Computed values

Calculations on Sc6GeTe5 [C2/m] with HSEsol yield a density of states within about 0.4 eV of the Fermi energy of 0.443 states/eV per atom.
With r2SCAN+rVV10, we obtain for Pt2S2SeTe [Cm] (remark: doubtful: the average over energy may be far from the value at the Fermi level itself, and can even change the other way) a density of states within about 0.4 eV of the Fermi energy of 0.180 states/eV per atom.
With HSE06, we obtain for a Mo-for-Fe substitution (MoFe) in Zr2Nb3Fe [R-3m] (substitution level 1/4) a density of states within about 0.4 eV of the Fermi energy of 0.770 states/eV per atom.
Calculations on a Ba-for-Ce substitution (BaCe) (21-fold site) in CeNiB4 [I4/mmm] (substitution level 1/4) with PBEsol+SOC yield a density of states within about 0.4 eV of the Fermi energy of 0.875 states/eV per atom.
With HSE06, we obtain for a neutral Al vacancy (site 2 of 3) in Ni2AgAl3 [P3m1] (24-atom cell) a density of states within about 0.4 eV of the Fermi energy of 0.352 states/eV per atom.
Calculations on a Pb-for-Bi substitution (PbBi) in PtPdAuBi [F-43m] (substitution level 1/8) with r2SCAN+SOC (remark: doubtful) yield a density of states within about 0.4 eV of the Fermi energy of 0.411 states/eV per atom.
Calculations on Hf6GaSb2 [P-62m] with r2SCAN yield a density of states within about 0.4 eV of the Fermi energy of 0.348 states/eV per atom.
Calculations on Cd substituting for In in Ti3In [Pm-3n] (1 in 8) with r2SCAN yield a density of states within about 0.4 eV of the Fermi energy of 1.296 states/eV per atom.
With r2SCAN, we obtain for a Fe-for-Cr substitution (FeCr) in Ti2CrAg [P4/mmm] (25% Fe doping) a density of states within about 0.4 eV of the Fermi energy of 0.889 states/eV per atom.
With HSE06, we obtain for TiRh4Al3 [P4/mmm] a density of states within about 0.4 eV of the Fermi energy of 0.379 states/eV per atom.
Calculations on a Cu-for-Ag substitution (CuAg) in Ru2NiAg [Cmmm] (substitution level 1/9) with PBEsol yield a density of states within about 0.4 eV of the Fermi energy of 1.401 states/eV per atom.
With PBEsol, we obtain for Sn3Ge4 [C2/m] a density of states within about 0.4 eV of the Fermi energy of 0.080 states/eV per atom.
Calculations on As substituting for Bi in Sc2BiS [R-3m] (1 in 7) with HSE06 yield a density of states within about 0.4 eV of the Fermi energy of 0.365 states/eV per atom.
With vdW-DF-cx, we obtain for a neutral Y-on-La antisite (YLa) in La2YO3 [P-3m1] (supercell size: 24 atoms) a density of states within about 0.4 eV of the Fermi energy of 0.410 states/eV per atom.
Calculations on a Ni-for-Al substitution (NiAl) in Ti3AlC2 MAX phase (substitution level 1/8) with r2SCAN yield a density of states within about 0.4 eV of the Fermi energy of 0.365 states/eV per atom.
With PBEsol, we obtain for WMoRuRh [Pmmm] a density of states within about 0.4 eV of the Fermi energy of 0.777 states/eV per atom.
With r2SCAN+D3(BJ), we obtain for a Cd-for-Ag substitution (CdAg) (next to 8 Ag and 4 Ga) in ordered Ag3Ga0.5Al0.5 [P4/mmm] (substitution level 1/24) a density of states within about 0.4 eV of the Fermi energy of 0.284 states/eV per atom.
With HSE12, we obtain for a neutral Cu-site vacancy (v(Cu)) (next to 4 Al, 2 Cu and 2 V) in VCu5Al2 [Pmmm] (supercell size: 32 atoms) a density of states within about 0.4 eV of the Fermi energy of 0.176 states/eV per atom, a net spin magnetization integrated over the cell of 0.000 μB and a largest atomic spin magnetic moment of 2.494 μB.
With r2SCAN, we obtain for a neutral F interstitial in K3ZnF6 [I4/m] (30-atom cell) a density of states within about 0.4 eV of the Fermi energy of 0.487 states/eV per atom.
With GAM, we obtain for a neutral B-site vacancy (VB) in SrIr2B2 [Fddd] (supercell size: 30 atoms) a density of states within about 0.4 eV of the Fermi energy of 0.253 states/eV per atom.
With r2SCAN, we obtain for an In-for-Co substitution (InCo) in full-Heusler Co2FeAl (substitution level 1/16) (remark: doubtful) a density of states within about 0.4 eV of the Fermi energy of 0.306 states/eV per atom.
With r2SCAN, we obtain for a Hg-for-Al substitution (HgAl) (next to 6 Al and 6 Nb) in HfNb7Al2C6 [P3m1] (25% Hg doping) a density of states within about 0.4 eV of the Fermi energy of 0.259 states/eV per atom.
With r2SCAN+rVV10, we obtain for a neutral Cu interstitial (Cu(i)) in Hf4TaSe10 [C2/m] (supercell size: 30 atoms) (remark: doubtful: the cells may differ in a second way, such as a distortion that only some of them made, so their differences needn't come from the stated change) a density of states within about 0.4 eV of the Fermi energy of 0.210 states/eV per atom.
Calculations on a neutral Zn-on-Rh antisite (ZnRh) in RhCu2Zn5 [C2/m] (supercell size: 32 atoms) with r2SCAN+D3(BJ)-ATM yield a density of states within about 0.4 eV of the Fermi energy of 0.272 states/eV per atom.